Simulation summary

DFT (r2SCAN) gives tetragonal intermetallic BaMg$_{9}$Zn$_{2}$ (No. 141) a spectral width of the hyperbolic regime of 0.00 eV and an average interband ε₂ between 800 and 2500 nm of 70.

DFT (r2SCAN) predicts that Mg2Pt3Zn4 (C2/m) has a spectral width of the hyperbolic regime of 0.00 eV and an average interband ε₂ between 800 and 2500 nm of 28.

DFT (r2SCAN) gives tetragonal intermetallic SrAu$_{2}$Al$_{2}$ (No. 129) a spectral width of the hyperbolic regime of 0.00 eV and an average interband ε₂ between 800 and 2500 nm of 45.

DFT (r2SCAN) gives monoclinic intermetallic Ca$_{2}$MgIn$_{2}$ (No. 12) a spectral width of the hyperbolic regime of 0.00 eV and an average interband ε₂ between 800 and 2500 nm of 28.